First-principles data

According to rev-vdW-DF2, the reaction CNH2* → NH2* + C* on Si-terminated ZrSi2(021) (axes c < a < b) has a d(C–N) at the transition state for the bond being cleaved of 2.01 Å, an abs(ν_imag) at the TS, rigid slab of 333 cm-1, a Bader charge on the adsorbate in the transition state (net) of -2.34 e and a zero-point vibrational energy correction to the forward reaction barrier of -0.08 eV.

At the r²SCAN level, LiTaO3 (lithium tantalum oxide) (R3c, No. 161) (LiNbO3 prototype, [10-11] tensile loading, all other stresses zero) (remark: not checked against measurements; approximate; only a few wavevectors were tested) shows an ideal strength (true stress, limited by elastic instability) of 14.2 GPa and a tensile ε_eng at instability onset of 12.5 %.

At the RPBE ΔSCF on r2SCAN+rVV10 geometries level, a C atom (in C4H10AlO; bonded to 3 H and C; one of 2 alike) of reacted AlMe2(OiPr) (split into C4H10AlO (on Ni and Si) and CH3 (on Si)) on clean NiSi(010) (Pnma setting, b the shortest axis) (surface coverage 0.44 nm⁻²) (remark: not checked against measurements; the thin slab distorts; the surface is metastable, as it has a lower form; other products may be lower) shows a core-level C 1s binding-energy shift (relative to C bonded to 3 H and C in gaseous AlMe2(OiPr), after adding the adsorbate-free surface's work function) of -0.71 eV.

At the HSE06 on r2SCAN geometries level, the coherent twin boundary on (111) in ZnTe (F-43m) (a rotation twin, with 2×10²⁰ free holes per cm³) (remark: not checked against measurements; the cell has little or no gap) shows a fault energy per unit area of 8.3 mJ/m².

At the PBE0-D3(BJ)/SMD//B3LYP-D4 level, the aqueous reaction H2O2 + H8Si4 (SMILES [SiH2]1[SiH2][SiH2][SiH2]1) → H2O + H8OSi4 (SMILES O1[SiH2][SiH2][SiH2][SiH2]1) (1 molar in pure water, molecules treated as undissociated, explicit solvent omitted) (remark: checked against only a few measurements) shows a G(products) − G(reactants) at 25 °C of -493.6 kJ/mol.

According to r2SCAN ΔSCF on r2SCAN+rVV10 geometries, a Co atom (bonded to N and 3 C) of gaseous tricarbonyl(nitrosyl)cobalt (Co(CO)3(NO)) (isolated molecule) (remark: less sure for a transition metal in a compound) has a core-level Co 2p3/2 binding-energy shift (relative to Co bonded to 7 C in gaseous CoCp(CO)2) of 1.29 eV, an initial-state part of the Co 2p3/2 shift (relative to Co bonded to 7 C in gaseous CoCp(CO)2) of 1.53 eV and a final-state (screening) part of the Co 2p3/2 shift (relative to Co bonded to 7 C in gaseous CoCp(CO)2) of -0.24 eV.

At the r2SCAN+rVV10 level, a 3-atom In cluster on bare monoclinic HfO2(-111) (lowest form found, unreacted with the surface) (remark: this method missed its lab check) shows a binding energy per atom relative to isolated adatoms (positive = bound) of 0.41 eV, an E_(N−1) + E1 − EN (adsorbed clusters and isolated adatom) of 0.78 eV and an energy released per atom on forming the adsorbed cluster from free gas-phase atoms (positive if exothermic) of 1.95 eV.

At the optB88-vdW//rev-vdW-DF2 level, the elementary step CNH(ads) → NH(ads) + C(ads) on tetragonal MoSi2(112) with Si termination (remark: the same calculation in rev-vdW-DF2 missed its lab check; the barrier may be too low, as DFT didn't follow the whole path) shows an Ea from the adsorbed reactant of 0.98 eV.

At the r²SCAN level, a Fe substitutional on Ba in rhombohedral BaTiO3 (R3m, No. 160) shows a number of unpaired electrons in the +2 charge state of 4, a number of unpaired electrons in the +1 charge state of 3, a number of unpaired electrons in the 0 charge state of 4, a m_loc(Fe), q = +2, PAW-sphere projection of 3.21 μ_B, a m_loc(Fe), q = +1, PAW-sphere projection of 2.75 μ_B and a m_loc(Fe), q = 0, PAW-sphere projection of 3.57 μ_B.

At the optB88-vdW//r2SCAN+rVV10 level, tricarbonyl(trimethylenemethane)ruthenium adsorbed on a full inhibitor layer of butyltrihydroxysilane (bound by Si(nBu)(OH)3 → SiC4H11O3* + H*; 2.8 per nm²) on methylated amorphous SiO2 (a model of SiOCH), with 2.8 Si-CH3 and 1.4 OH per nm² (1.45 nm² cell) (remark: not checked against measurements; one patch of a glass that a learned potential made; the slab may have a lower form) shows a molecular adsorption energy, E(surface + molecule) − E(surface) − E(molecule) of -0.82 eV.

According to ωB97M-V/C-PCM//B3LYP-D4 with no outer waters, the ligand exchange reaction [In(H2O)6]³⁺ + C7H5O2⁻ → [In(C7H5O2)(H2O)5]²⁺ + H2O in water (ligand, in any protonation state: benzoate) (remark: the same calculation in ωB97M-V/SMD missed its lab check) has a base-10 logarithm of the binding constant K at 25 °C of 20.4.

According to ωB97M-V//PBE0-D3(BJ), the gas-phase reaction BiH2(NMe2) → BiH + HNMe2 (remark: not checked against measurements; spin-orbit coupling is treated only roughly) has a ΔrH(298 K) of -23.1 kJ/mol, a ΔGr at 298 K and 1 bar of -63 kJ/mol, a ΔGr at 500 K and 1 bar of -89 kJ/mol and a ΔGr at 700 K and 1 bar of -114 kJ/mol.